{"compound": "NiTaSi", "space_group": "F-43m, cubic", "method": "r2SCAN", "density of states within about 0.2 eV of the Fermi level [states/eV per atom]": 0.680, "mean Fermi velocity [10⁵ m/s]": 4.038}
{"compound": "NbTiN2", "space_group": "P-6m2, hexagonal", "system": "pressurized to 2 GPa", "method": "PBE", "density of states within about 0.2 eV of the Fermi level [states/eV per atom]": 0.453, "mean Fermi velocity [10⁵ m/s]": 3.722}
{"compound": "Nb2RuC", "space_group": "P63/mmc", "method": "LDA", "density of states within about 0.2 eV of the Fermi level [states/eV per atom]": 0.645}
{"compound": "silicon carbide (SiC)", "space_group": "P-6m2, hexagonal", "method": "PBE+D3(BJ)", "density of states within about 0.2 eV of the Fermi level [states/eV per atom]": 0.288, "mean Fermi velocity [10⁵ m/s]": 10.68, "energy relative to the P63/mmc structure [meV/atom]": 643.1}
{"compound": "Ga2PC2", "space_group": "I4/mmm, tetragonal", "method": "LDA", "density of states within about 0.2 eV of the Fermi level [states/eV per atom]": 0.357}
{"compound": "AuAlTe2", "space_group": "P-3m1", "method": "r2SCAN", "density of states within about 0.2 eV of the Fermi level [states/eV per atom]": 0.326, "mean Fermi velocity [10⁵ m/s]": 6.192}
{"compound": "C15 CaIr2", "space_group": "Fd-3m", "method": "TPSS", "density of states within about 0.2 eV of the Fermi level [states/eV per atom]": 0.928}
{"compound": "SbBiCl4I4", "space_group": "Pmmm, orthorhombic", "method": "r2SCAN+rVV10", "density of states within about 0.2 eV of the Fermi level [states/eV per atom]": 0.555}
{"compound": "GaAl", "space_group": "R-3m", "system": "-3% biaxial strain in the (10-10) plane", "method": "LDA", "density of states within about 0.2 eV of the Fermi level [states/eV per atom]": 0.359, "mean in-plane stress, positive in tension [GPa]": -1.079}
{"compound": "Nb2GeAs", "space_group": "P63/mmc, hexagonal", "method": "PW91", "density of states within about 0.2 eV of the Fermi level [states/eV per atom]": 0.562}
{"compound": "V3Mn", "space_group": "Cmmm", "method": "PBE", "density of states within about 0.2 eV of the Fermi level [states/eV per atom]": 0.985, "mean Fermi velocity [10⁵ m/s]": 3.624}
{"compound": "hexagonal molybdenum phosphide", "system": "under biaxial strain of -2% in the (0001) plane", "method": "r2SCAN", "density of states within about 0.2 eV of the Fermi level [states/eV per atom]": 0.329, "mean Fermi velocity [10⁵ m/s]": 7.099}
{"compound": "Fe3Cu3Se4", "space_group": "Cm", "method": "PBE", "density of states within about 0.2 eV of the Fermi level [states/eV per atom]": 0.665, "spin polarisation near the Fermi level [%]": -30.22, "largest spin moment on one atom [μB]": 2.279}
{"compound": "MnRu4", "space_group": "R-3m", "method": "revTPSS", "density of states within about 0.2 eV of the Fermi level [states/eV per atom]": 1.184}
{"compound": "AlRu2Nb", "space_group": "P4/mmm, tetragonal", "system": "+2.4% [100] uniaxial strain, lateral dimensions fixed", "method": "LDA", "density of states within about 0.2 eV of the Fermi level [states/eV per atom]": 0.329}
{"compound": "VTi2S2Se4", "space_group": "P3m1, trigonal", "system": "+1.5% uniaxial strain parallel to [1-100]", "method": "PBE+D3(BJ)", "density of states within about 0.2 eV of the Fermi level [states/eV per atom]": 0.357, "spin polarisation near the Fermi level [%]": 25.26, "largest spin moment on one atom [μB]": 1.046, "energy relative to the unstrained cell [meV/atom]": 1.335, "uniaxial stress, positive in tension [GPa]": 1.595}
{"compound": "GaInNSb", "space_group": "P3m1, trigonal", "method": "r2SCAN", "density of states within about 0.2 eV of the Fermi level [states/eV per atom]": 0.260}
{"compound": "Ta2S5", "space_group": "I4/mmm", "method": "PBE", "density of states within about 0.2 eV of the Fermi level [states/eV per atom]": 0.435}
{"compound": "BiFeSr2O6", "space_group": "Fm-3m, cubic", "method": "RPBE", "remark": "not the ground state; doubtful", "density of states within about 0.2 eV of the Fermi level [states/eV per atom]": 0.132, "spin polarisation near the Fermi level [%]": -70.45}
{"compound": "InB3N4", "space_group": "Pmm2, orthorhombic", "method": "PBE+D3(BJ)", "density of states within about 0.2 eV of the Fermi level [states/eV per atom]": 0.123}
{"compound": "Ti2YLaO6", "space_group": "P4/mmm, tetragonal", "method": "PBE", "density of states within about 0.2 eV of the Fermi level [states/eV per atom]": 0.426}
{"compound": "AlB3N3P", "space_group": "P3m1", "system": "at 1 GPa", "method": "PBE", "density of states within about 0.2 eV of the Fermi level [states/eV per atom]": 0.091}
{"compound": "tantalum diselenide (TaSe2)", "system": "sheet, uniaxial ΔL/L0 = +2% along the in-plane direction orthogonal to a shortest lattice vector", "method": "PW91", "density of states within about 0.2 eV of the Fermi level [states/eV per atom]": 0.796}
{"compound": "vacancy-ordered double perovskite WRb2Cl6", "method": "PW91", "density of states within about 0.2 eV of the Fermi level [states/eV per atom]": 1.180}